Calculated properties

Q: What does N12 give for the (101) surface plane of FeRh3Al2 in P4/mmm (5.6-Å-thick slab) (remark: doubtful: it includes the strain energy of another functional's geometry)?
A: The surface energy γ is 2.60 J m-2.

Q: What does DFT (r2SCAN) give for the (100) surface plane of TiTaSb in I4/mmm (6.0-Å-thick slab)?
A: The surface energy γ is 1.78 J m-2.

Q: What does BEEF-vdW give for the (110) surface plane of L21 TiFe2Si (6.0-Å-thick slab) (remark: doubtful)?
A: The surface energy γ is 2.77 J m-2.

Task: estimate the vdW-DF result for the (311) surface plane of cuprite Cu2O (6.4-Å-thick slab) (remark: doubtful: it includes the strain energy of another functional's geometry).
Answer: surface energy γ 0.87 J m-2

Task: estimate the MACE-MPA-0 (machine-learned potential) result for the (10-10) surface plane of ScPd2AgGa2 in P-3m1 (7.6-Å-thick slab).
Answer: surface energy γ 1.13 J m-2

Q: What does DFT (r2SCAN) give for the (100) surface plane of double perovskite Sr2IrCuO6 (10.6-Å-thick slab) (remark: not the ground state)?
A: The surface energy γ is 1.23 J m-2.

Q: What does rVV10 give for the (0001) surface plane of Pt2Te in P6_3/mmc (8.7-Å-thick slab)?
A: The surface energy γ is 2.00 J m-2.

Task: estimate the LDA (VWN) result for the (100) surface plane of SrRhCoSi2 in I-4m2 (4.0-Å-thick slab) (remark: doubtful: it includes the strain energy of another functional's geometry).
Answer: surface energy γ 1.77 J m-2